{"compound": "amorphous form of InGaZnO₄", "system": "In atom (neighbours O at 2.04, 2.17, 2.18, 2.25, 2.32 and 2.56 Å; nearest metal Zn at 3.12 Å; 5.46 Å from the defect) at an O vacancy (charge +1; the missing O was bonded to 1 Ga and 2 Zn; nearest metals Ga at 1.7 Å, Zn at 2.1 Å, Zn at 2.4 Å, Ga at 3.2 Å and Ga at 3.4 Å)", "method": "LAK on r2SCAN geometries", "remark": "a learned potential made the glass; it may ionize in a larger cell; this form is never the stable one in HSE06", "site-projected s spin magnetisation (PAW sphere) [electrons]": 0.002, "spin-up minus spin-down p occupancy of the atom's PAW sphere [electrons]": 0.001, "d spin density integrated over the atom's PAW sphere [electrons]": 0.000}